Simulation summary

With r2SCAN+D3(BJ), we obtain for Mo2NbTaS8 in No. 6 (-3.6% [010] uniaxial strain, lateral dimensions fixed) a calculated band gap of 0.0 eV.